Simulation summary

compound & system & theory & remark & result \\
\hline
α-Al₂O₃(11̄02) after hydroxylation, with 4.1 OH/nm² in terminal and 4.1 OH/nm² in bridging positions & C atom (bonded to 3 H and C) of intact adsorbed EtSH, coverage 0.82 per nm² & r2SCAN+rVV10 & at best metastable, as a reacted form is lower & bond length C-H 1.09 Å; bond length C-C 1.52 Å; height above the adsorbate-free surface's top heavy atom 2.3 Å \\
amorphous SiO₂ surface with OH at an areal density of 4.1 nm⁻² & C atom (in a molecule with no bond to the surface; bonded to 3 H and Si; one of 3 alike) of intact adsorbed SiMe3(OH), coverage 0.69 per nm² & r2SCAN+rVV10 & one small patch, and a learned potential made the glass; the surface is metastable, as it has a lower form & bond length C-H 1.09 Å; bond length C-Si 1.86 Å; height above the adsorbate-free surface's top heavy atom 0.6 Å \\
bare monoclinic HfO2(-111) & C atom (bonded to 3 H and C; one of 3 alike) of intact adsorbed dicobalt hexacarbonyl tert-butylacetylene, coverage 0.76 per nm² & r2SCAN+rVV10 & at best metastable, as a reacted form is lower & bond length C-H 1.09 Å; bond length C-C 1.54 Å; height above the adsorbate-free surface's top heavy atom 5.0 Å \\
amorphous InGaZnO₄ surface with OH at an areal density of 6.9 nm⁻² & C atom (bonded to 3 H and C; one of 4 alike) of intact adsorbed SiH2(NEt2)2, coverage 0.43 per nm² & r2SCAN+rVV10 & one small patch, and a learned potential made the glass; the surface is metastable, as it has a lower form; at best metastable, as a reacted form is lower; a bond of the surface opens & bond length C-H 1.09 Å; bond length C-C 1.53 Å; height above the adsorbate-free surface's top heavy atom 2.9 Å \\